Simulation summary

Formula  Space group  Theory  Remark  Result
BiGa2AlN4  I-4  PBEsol  without LO-TO splitting  ω_max(Γ) 625 1/cm
KHg2F5  Immm  vdW-DF3-opt2  doubtful: it includes the strain energy of another functional's geometry  ΔEf -1.8 eV/atom